Task: estimate the HSE06 result for Au on Ga's site in beta-Ga2O3 (space group C2/m) (in its lowest form at each charge) (remark: the supercell may bias an open shell's anisotropy; not checked against measurements).
Answer: CTL (+1/0) referenced to the valence band edge, cell volume changed hydrostatically by -1.5% 2.028 eV, CTL (+1/0) referenced to the valence band edge, cell volume changed hydrostatically by +1.5% 1.940 eV, thermodynamic transition level ε(+1/0) relative to the valence band maximum under -2% biaxial strain in the (001) plane 2.083 eV, thermodynamic transition level ε(+1/0) relative to the valence band maximum under +2% biaxial strain in the (001) plane 1.776 eV, Fermi level above EV at which the stable charge state changes between +1 and 0, at -1% strain under uniaxial stress along [100] 1.980 eV and Fermi level above EV at which the stable charge state changes between +1 and 0, at +1% strain under uniaxial stress along [100] 1.986 eV